Calculated properties

According to RPBE on r2SCAN geometries, Y impurity in NbSi2 in P6222 (chemical potentials bounded by the elemental phases or spontaneous vacancy formation, competing compounds not considered) (remark: the same calculation in r2SCAN missed its lab check; this route is in doubt) has an equilibrium activation energy of diffusion by Nb vacancies, from its most stable site (Nb-rich) of 7.86 eV and an equilibrium activation energy of diffusion by Nb vacancies, from its most stable site (Si-rich) of 6.28 eV.